{"formula": "CoNi3Pd4", "sg": "#166", "xc": "SevenNet-0 (machine-learned potential)", "enthalpy of formation [eV atom⁻¹]": 0.08}